Q: What does optB86b-vdW on r2SCAN geometries give for W migration by the vacancy mechanism in V2AlC (P63/mmc) (on Al's site, paired with a vacancy of Al) (remark: not checked against measurements)?
A: The solute–vacancy binding enthalpy at 0 K (positive when the pair is bound) is -0.02 eV.

Task: estimate the r2SCAN+rVV10 result for Hf(NEtMe)4 adsorbed on hydroxylated monoclinic HfO2(-111), with 2.3 terminal OH, 2.3 bridging OH and 2.3 H2O per nm² (molecularly adsorbed at 0.76 per nm²) (remark: not checked against measurements; at best metastable, as a reacted form is lower in r2SCAN+rVV10; a bond of the surface opens).
Answer: adsorption energy, defined as E(adsorbate/surface) − E(surface) − E(free adsorbate) -1.41 eV

Task: estimate the PBEsol result for polar o-Hf0.5Zr0.5O2 with 12.5% of the cations replaced by Ga and 3.12% of the O sites left vacant as compensation ((001) layer, -2% biaxial strain, one quasi-random Hf14Zr14Ga4O62 structure, lowest polarization-inversion path found with no constraint on the path, 32 formula units) (remark: not checked against measurements; may be too low).
Answer: activation barrier for ferroelectric switching 29.2 meV per formula unit

Task: estimate the DD-PBE0 on HSE06 geometries result for Ge on Si's site next to Sn on Si's site in alpha-quartz SiO2 (P3221) (charge -1, spin 1/2, about C1 symmetry, nucleus: Si with 4 O at 1.58 to 1.63 Å, 3.34 Å from the atom with the most spin) (remark: a lower, rearranged state exists; the isotropic part lacks core polarization).
Answer: ²⁹Si a_iso -11.7 MHz and ²⁹Si anisotropic hyperfine parameter b (with A∥ = a + 2b) -0.75 MHz

Task: estimate the HSE06 on r2SCAN geometries result for a Ga atom (bonded to 4 O; 2.89 Å from the defect) at an O vacancy holding one H (charge -1; as H on metal; the missing O was bonded to 1 Ga and 3 Zn; nearest metals Zn at 1.6 Å, Zn at 1.8 Å, Ga at 1.9 Å, Zn at 2.0 Å and In at 3.4 Å) in a-InGaZnO4 (remark: such values missed their lab check; a learned potential made the glass; metals trap two of the electrons, and in HSE06 such forms are almost never as stable as charge +1).
Answer: ⁷¹Ga quadrupole coupling constant (C_Q) 17.3 MHz

Q: What does HSE06-D3(BJ)//r2SCAN+rVV10 give for the reaction Zn(PMe3)2* + 2 F* → ZnF2(PMe3)2(g) at the added Zn atom (originally bonded to 5 F) on ZnF2(110) with one added ZnF2 unit (1.65 nm² cell) (remark: not checked against measurements; a state may be metastable)?
A: The energy cost of releasing the etch product from the surface into the gas phase is 3.41 eV.

Task: estimate the harmonic transition-state theory on RPBE//rev-vdW-DF2 result for the reaction CH2N* → HCN* + H* on Al/Ru-terminated RuAl(110).
Answer: lg(k_fwd/s⁻¹) at 200 °C 5.8, lg(k_fwd/s⁻¹) at 300 °C 7.1, lg(k_fwd/s⁻¹) at 400 °C 8.0 and log10 of the reverse reaction rate per site in s⁻¹ at unit coverages and 300 °C 3.9

Task: estimate the r2SCAN+rVV10 on rev-vdW-DF2 geometries result for an ordered monolayer of the silanetriol C4H12O3Si (O-H* + R-Si(OH)3 → O-Si(OH)2R* + H2O, R = butyl) on 4H-polytype SiC(0001) with every topmost Si atom bearing one OH (surface density 3.49 molecules per nm², 2 in each cell) (remark: this kind of calculation missed its lab check; on the hexagonally stacked one of this polytype's two terraces; such changes were mostly too negative; the silanes aren't cross-linked; the uncoated slab has two close forms, which differ in work function).
Answer: work function shift ΔΦ on coating (vacuum-level step, excluding band bending) -0.08 eV

Q: What does r2SCAN+rVV10 give for one H2 molecule in Sc2O3 (amorphous) (at one cell's bottleneck, in a ring of 4 Sc and 4 O atoms, centred 1.6 Å from the nearest atom of the undisturbed glass, closest contact H to O 1.69 Å, at the transition state) (remark: a learned potential made the glass; for the intact gas, which may also react with the glass; the top is approximate, as no saddle converged)?
A: The highest harmonic frequency from the guest-only partial Hessian is 3860 cm^-1, the guest harm. vib. freq. (2nd highest, glass fixed) is 1250 cm^-1, the harmonic wavenumber ν̃ of the 3rd highest guest mode in a rigid glass matrix is 1040 cm^-1, the harmonic wavenumber ν̃ of the 4th highest guest mode in a rigid glass matrix is 840 cm^-1 and the harmonic wavenumber ν̃ of the 5th highest guest mode in a rigid glass matrix is 640 cm^-1.

Task: estimate the LC-ωPBE-D3(BJ)/SMD//B3LYP-D4 result for the aqueous cleavage of the Zn-O bond of Zn(OH)(H2O)2-OSn(OH)3 (a cluster model of an oxide of In, Ga, Zn or Sn, such as IGZO or ITO) by H3PO4 (3 further explicit waters, etchant at 1 mol/L, a path on which the metal first binds the new group) (remark: this method missed its lab check; a structure keeps a stray imaginary mode; includes the metal's uptake of water; the metal may hold too few waters; forms with a further bridge, which can be much lower, were left out).
Answer: Gibbs free energy of the first transition state (Zn-O bond formation) relative to the separated reactants at 25 °C -123.7 kJ mol⁻¹

Task: estimate the HSE06 result for substitutional indium (In_Hf) near the interface in an amorphous HfO2-on-In3GaZn2O8 stack, both layers amorphous (1.2 Å into amorphous HfO2 from interface 2, site bonded to 6 O, E_F at the VBM of amorphous In3GaZn2O8, vs tetragonal In and hcp Hf) (remark: one site in one model; a hybrid's energy for a metal is a doubtful reference; not checked against measurements).
Answer: defect formation energy in charge state +1 6.35 eV, defect formation energy in charge state 0 7.92 eV and defect formation energy in charge state -1 8.91 eV

Task: estimate the HSE06 result for a Hg_Ge center in rutile germanium(IV) oxide (charge +1, spin 1/2, about D2h symmetry, nucleus: O with 2 Ge at 1.83 Å and 1 Hg at 2.08 Å, 2.08 Å from the atom with the most spin, mean of 2 alike).
Answer: ¹⁷O isotropic hyperfine coupling constant -89.1 MHz, electron–nuclear dipolar coupling constant T for ¹⁷O (A∥ = A_iso + 2T) -39.8 MHz, ¹⁷O C_Q 9.38 MHz, EFG asymmetry parameter η 0.33, Voronoi spin population of the atom 0.229 electrons and PAW-sphere s spin population of the atom 0.012 electrons

Task: estimate the r2SCAN+rVV10 result for a gain peak (mostly the C-H stretch of CH3 bonded to N; the highest in wavenumber of 3 such) in the infrared difference spectrum (after less before, reacting groups only, field normal to the surface, 20 cm-1 line width) of the step Ti(NMe2)4 → Ti(NMe2)3* + NMe2* on Ru(0001), with a quarter layer of O in hcp hollows (2×2) (1.0 nm² cell) (remark: such values missed their lab check in r2SCAN+rVV10; the product may have lower forms).
Answer: harmonic vibrational frequency 2978 cm^-1

Task: estimate the r2SCAN result for Al3Sc (Pm-3m) (L12 structure, under a constant hydrostatic pressure of 4 GPa, in tension along [100], other stresses relaxed, stress and strain counted from the hydrostatic state) (remark: not checked against measurements; approximate; only a few wavevectors were tested).
Answer: soft-phonon-limited theoretical strength (true stress) 18.5 GPa and tensile engineering strain at first instability 14.5 %

Q: What does HSE06 give for oxygen vacancy near the a-ZrO2/a-Al2O3 interface (d = 0.0 Å from interface 1 into a-Al2O3, first shell 2 Al / 1 Zr, E_F = E_V (a-ZrO2), μ ref. O2 molecule) (remark: one site in one model; a lower structure may be missing; not checked against measurements)?
A: The defect formation energy in charge state +2 is -3.29 eV.

Task: estimate the PBEsol on HSE06 geometries result for Mn on Hf's site in HfSiO4 (I41/amd) (charge 0, spin 3/2, about C2v symmetry, nucleus: Mn with 6 O at 1.91 to 2.11 Å, part of the defect and with the most spin) (remark: transition-metal guests' couplings missed their lab check; the orbital term is left out, and may be large).
Answer: isotropic ⁵⁵Mn HFC a_iso -132 MHz and ⁵⁵Mn anisotropic hyperfine coupling b (A∥ = a + 2b) 6.23 MHz